Calculated properties

Compound; Space group; Functional; Remark; E_form [eV/atom]
TaMo2; P4/mmm; vdW-DF-C09; doubtful: it includes the strain energy of another functional's geometry; -0.15